Crystal  Space group  Case  Theory  Result
CaMgSn2Al  I-4m2  -  MACE-MPA-0 (machine-learned potential)  shear modulus (Hill average) 4.97 GPa; Young's modulus (Hill average) 14.29 GPa; elastic constant C11 56.51 GPa; elastic constant C12 27.10 GPa; elastic constant C13 30.01 GPa; elastic constant C33 58.90 GPa
RuMn$_{3}$Hf$_{2}$  R$\bar{3}$m, No. 166  -  PET-OMat-S (machine-learned potential)  shear modulus (Hill average) 42.09 GPa; Young's modulus (Hill average) 115.8 GPa; elastic constant C11 191.7 GPa; elastic constant C12 115.5 GPa; elastic constant C13 144.6 GPa; elastic constant C33 237.7 GPa
BiAsTe$_{3}$  C2/m, No. 12  -  r2SCAN+D3(BJ)  shear modulus (Hill average) 17.75 GPa; Young's modulus (Hill average) 44.37 GPa; Poisson's ratio (Hill average) 0.250
AuTlThSe$_{3}$  Cmcm, No. 63  -  MACE-MPA-0 (machine-learned potential)  shear modulus (Hill average) 12.13 GPa; Young's modulus (Hill average) 31.63 GPa; Poisson's ratio (Hill average) 0.303; longitudinal speed of sound in a polycrystal 2.271 km/s; transverse speed of sound in a polycrystal 1.207 km/s; elastic Debye temperature 130.8 K
RaLi$_{2}$GeSe$_{4}$  I$\bar{4}$2m, No. 121  -  PET-MAD-S 1.6 (machine-learned potential)  shear modulus (Hill average) 15.51 GPa; Young's modulus (Hill average) 41.19 GPa; elastic constant C11 57.59 GPa; elastic constant C12 30.81 GPa; elastic constant C13 32.44 GPa; elastic constant C33 52.93 GPa
PbPtO4  P2/m  on the lattice of SnPtO4  DFT (PBEsol)  shear modulus (Hill average) 54.71 GPa; Young's modulus (Hill average) 150.7 GPa; Poisson's ratio (Hill average) 0.377; longitudinal speed of sound in a polycrystal 4.967 km/s; transverse speed of sound in a polycrystal 2.205 km/s
In$_{3}$Zr$_{5}$  Cmmm, No. 65  -  PET-OMAD-S (machine-learned potential)  shear modulus (Hill average) 42.58 GPa; Young's modulus (Hill average) 111.1 GPa; Poisson's ratio (Hill average) 0.304; longitudinal speed of sound in a polycrystal 4.421 km/s; transverse speed of sound in a polycrystal 2.344 km/s; elastic Debye temperature 280.7 K
Pt3PdCo4  P4mm  -  PET-OMat-S (machine-learned potential)  shear modulus (Hill average) 90.04 GPa; Young's modulus (Hill average) 230.3 GPa; elastic constant C11 338.5 GPa; elastic constant C12 69.49 GPa; elastic constant C13 127.3 GPa; elastic constant C33 240.8 GPa
Fe2Co3PtNi2  Pmm2  -  EAM (force field)  shear modulus (Hill average) 54.56 GPa; Young's modulus (Hill average) 148.1 GPa; Poisson's ratio (Hill average) 0.357; longitudinal speed of sound in a polycrystal 4.740 km/s; transverse speed of sound in a polycrystal 2.234 km/s; elastic Debye temperature 332.5 K
CsClF$_{6}$  R$\bar{3}$m, No. 166  -  SevenNet-0 (machine-learned potential)  shear modulus (Hill average) 5.03 GPa; Young's modulus (Hill average) 13.49 GPa; elastic constant C11 24.21 GPa; elastic constant C12 11.00 GPa; elastic constant C13 8.70 GPa; elastic constant C33 21.58 GPa
ZnCdLa$_{2}$As$_{2}$O$_{2}$  P$\bar{4}$m2, No. 115  -  MACE-MPA-0 (machine-learned potential)  shear modulus (Hill average) 31.87 GPa; Young's modulus (Hill average) 83.67 GPa; elastic constant C11 149.0 GPa; elastic constant C12 59.27 GPa; elastic constant C13 52.88 GPa; elastic constant C33 79.07 GPa
FeRh2Al3  P4/mmm  -  DFT (PBEsol)  shear modulus (Hill average) 122.9 GPa; Young's modulus (Hill average) 308.1 GPa; elastic constant C11 356.5 GPa; elastic constant C12 131.5 GPa; elastic constant C13 134.4 GPa; elastic constant C33 358.2 GPa
SnSiO$_{4}$  F$\bar{4}$3m, No. 216  -  rigid-ion Morse (force field)  shear modulus (Hill average) 23.36 GPa; Young's modulus (Hill average) 64.89 GPa; elastic constant C11 113.3 GPa; elastic constant C12 89.58 GPa; elastic constant C44 36.68 GPa; Poisson's ratio (Hill average) 0.389
C$_{28}$H$_{26}$Sn$_{2}$  P$\bar{1}$, No. 2  -  rVV10  shear modulus (Hill average) 5.27 GPa; Young's modulus (Hill average) 13.76 GPa; Poisson's ratio (Hill average) 0.305
CoPdRhZr  Pmmm, No. 47  -  PET-OMat-S (machine-learned potential)  shear modulus (Hill average) 80.71 GPa; Young's modulus (Hill average) 207.9 GPa; Poisson's ratio (Hill average) 0.288; longitudinal speed of sound in a polycrystal 5.239 km/s; transverse speed of sound in a polycrystal 2.858 km/s; elastic Debye temperature 383.9 K
Co2Pd3Ni3  Pmmm  -  SevenNet-l3i5 (machine-learned potential)  shear modulus (Hill average) 71.49 GPa; Young's modulus (Hill average) 190.1 GPa; Poisson's ratio (Hill average) 0.330; longitudinal speed of sound in a polycrystal 5.323 km/s; transverse speed of sound in a polycrystal 2.682 km/s; elastic Debye temperature 382.7 K